Computed values

[r2SCAN] Y4CSn2 (space group I4/mmm), neutral V(C) center, 35-atom cell (remark: doubtful: the moment doesn't fit the electron count, so bands are partly filled on this k-mesh): total spin moment per cell = 1.153 μB, highest spin moment of any atom = 0.073 μB
[r2SCAN+rVV10] MnPdO4, F(O) center (next to 2 Mn and 1 Pd) in a sheet, 1 in 24 (remark: not the ground state): total spin moment per cell = 17 μB, highest spin moment of any atom = 2.710 μB
[PBEsol] Na2LiScCl6 (space group R3), Cd substituting for Na (site 2 of 2), 1 in 6: total spin moment per cell = 1 μB, highest spin moment of any atom = 0.366 μB
[PBEsol+U] BeAg2SiSe4 (space group I-4), Mn substituting for Ag (site 1 of 2), 25% Mn (remark: doubtful: the moment doesn't fit the electron count, so bands are partly filled on this k-mesh): total spin moment per cell = 4.292 μB, highest spin moment of any atom = 4.460 μB